Simulation summary

We ran PET-OMAD-S (machine-learned potential) on stannite copper cadmium germanium selenide (-2.4% biaxial strain in the (001) plane) and found that its E(ε) − E(0) is 5.523 meV atom⁻¹ and its mean in-plane stress (negative in compression) is -1.694 GPa.
When Sn5S3Se2 (No. 166) is calculated with GGA-PBEsol, the formation enthalpy is -0.45 eV per atom.
We ran GGA-PBE on ZnSiSb2 (No. 156) (+3.6% uniaxial strain along [0001], other dimensions held) and found that its average nearest-neighbor distance ⟨dNN⟩ is 2.639 Å, its shortest center-to-vertex distance in the Si coordination polyhedron is 2.618 Å and its first-shell Si bond distance (max.) is 2.737 Å.
We ran rVV10 on rock-salt HfN (Fm-3m) (remark: without LO-TO splitting) and found that its ω_max(Γ) is 475 cm⁻¹.